Simulation summary

Calculations on Sn3Cd3S2Se4 (P-3m1, trigonal) (using the Pb3Sn3S2Se4 cell parameters) with PET-OMAD-S (machine-learned potential) yield a lowest optical phonon at the zone centre (negative if imaginary) of -98.85 cm⁻¹. Calculations on ordered Sn0.25Ge0.75Se2 (P-4, tetragonal) with PBEsol yield a lowest optical phonon at the zone centre (negative if imaginary) of 32.15 cm⁻¹, a mean electronic relative permittivity of 8.172, a mean lattice thermal conductivity at 300 K of 0.839 W/(m K), a lattice thermal conductivity across the c axis at 300 K of 0.804 W/(m K), a lattice thermal conductivity along the c axis at 300 K of 0.909 W/(m K) and a mean lattice thermal conductivity at 300 K with a single isotope of each element of 0.848 W/(m K). Calculations on Ga3AlN3Sb (R3m) with PBEsol yield a lowest optical phonon at the zone centre (negative if imaginary) of 104.3 cm⁻¹. Calculations on PtIr2Ti3 (P4/mmm, tetragonal) with r2SCAN yield a lowest optical phonon at the zone centre (negative if imaginary) of 63.34 cm⁻¹.